Simulation summary

compound & case & functional & shortest adsorbate-surface S(ads)···Cl(surf) contact (non-bonded) [Å] \\
\hline
EtSH adsorbed on Ge(111), with one Cl on each top Ge atom & molecularly adsorbed at 0.80 per nm² & r2SCAN+rVV10 & 3.48 \\